DFT results

## Al3GaAu4Sr2 (P-4m2)
r2SCAN meta-GGA results
electrons per atom (filled shells, Au 5d): 9.6
band centre from the Fermi level (filled shells, Au 5d): -5.28 eV
electrons per atom (filled shells, Ga 4s): 1.4
band centre from the Fermi level (filled shells, Ga 4s): -6.29 eV
electrons per atom (filled shells, Ga 4p): 2.5
band centre from the Fermi level (filled shells, Ga 4p): -2.99 eV

## AlGa3Sc6 (P21/m)
r2SCAN meta-GGA results
electrons per atom (filled shells, Sc 3d): 1.9
band centre from the Fermi level (filled shells, Sc 3d): -1.45 eV
electrons per atom (filled shells, Ga 4s): 1.2
band centre from the Fermi level (filled shells, Ga 4s): -6.53 eV
electrons per atom (filled shells, Ga 4p): 2.6
band centre from the Fermi level (filled shells, Ga 4p): -2.21 eV

## Ga2AgHf (P4/mmm)
r2SCAN meta-GGA results
electrons per atom (filled shells, Ga 4p): 2.2
band centre from the Fermi level (filled shells, Ga 4p): -3.53 eV

## Mn4MgO8 (Pc)
r2SCAN+U results
electrons per atom (filled shells, Mn 3d): 4.9
band centre from the valence band top (filled shells, Mn 3d): -4.60 eV
electrons per atom (filled shells, O 2p): 5.0
band centre from the valence band top (filled shells, O 2p): -4.13 eV

## YbFr2Cl4 (I4/mmm)
r2SCAN+rVV10 results
electrons per atom (filled shells, Yb 5d): 1.0
band centre from the valence band top (filled shells, Yb 5d): -6.41 eV
electrons per atom (filled shells, Yb 4f): 13.9
band centre from the valence band top (filled shells, Yb 4f): -0.08 eV
electrons per atom (filled shells, Cl 3p): 5.6
band centre from the valence band top (filled shells, Cl 3p): -5.80 eV

## InSc2Si (Amm2)
r2SCAN meta-GGA results
electrons per atom (filled shells, Si 3p): 3.2
band centre from the Fermi level (filled shells, Si 3p): -2.57 eV

## C6H4AgN3O3 (P21/c)
r2SCAN+rVV10 results
electrons per atom (filled shells, Ag 4d): 9.9
band centre from the valence band top (filled shells, Ag 4d): -1.56 eV
electrons per atom (filled shells, C 2p): 2.6
band centre from the valence band top (filled shells, C 2p): -5.41 eV
electrons per atom (filled shells, O 2p): 4.5
band centre from the valence band top (filled shells, O 2p): -3.65 eV

## Pd4PtCu7 (P-3m1)
r2SCAN meta-GGA results
electrons per atom (filled shells, Pd 4d): 9.4
band centre from the Fermi level (filled shells, Pd 4d): -2.89 eV
electrons per atom (filled shells, Pt 5d): 9.1
band centre from the Fermi level (filled shells, Pt 5d): -3.62 eV
electrons per atom (filled shells, Cu 3d): 9.8
band centre from the Fermi level (filled shells, Cu 3d): -2.48 eV